Within r2SCAN+rVV10, Cl2 I1 Y1 in C2/m is found to have a principal EFG component Vzz at the Cl site of -3.93 ×10²¹ V/m², an asymmetry parameter of the electric field gradient at Cl of 0.56, an abs(CQ) for Cl of 7.77 MHz and a highest Cl NQR frequency of 4.09 MHz.

Within r2SCAN+U+rVV10, Ag1 Cl6 Cr1 Sn1 in P312 is found to have a principal EFG component Vzz at the Ag site of 2.08 ×10²¹ V/m², an asymmetry parameter of the electric field gradient at Ag of 0.00, a principal EFG component Vzz at the Cr site of -0.149 ×10²¹ V/m², an asymmetry parameter of the electric field gradient at Cr of 0.15, an abs(CQ) for Cr of 0.539 MHz and a highest Cr NQR frequency of 0.270 MHz.

Within r²SCAN, NdPd3S4 in Pm-3n is found to have a principal EFG component Vzz at the Nd site of 0.00 ×10²¹ V/m², a principal EFG component Vzz at the S site of -12.0 ×10²¹ V/m², an asymmetry parameter of the electric field gradient at S of 0.00, an abs(CQ) for S of 20.1 MHz and a highest S NQR frequency of 10.0 MHz.

As1 K1 Se3 Tl1 in Pmmn was studied in r2SCAN+rVV10, where its principal EFG component Vzz at the K site equals 0.70 ×10²¹ V/m², its asymmetry parameter of the electric field gradient at K equals 0.57, its abs(CQ) for K equals 1.02 MHz, its highest K NQR frequency equals 0.536 MHz, its principal EFG component Vzz at the Tl site equals 4.24 ×10²¹ V/m² and its asymmetry parameter of the electric field gradient at Tl equals 0.42.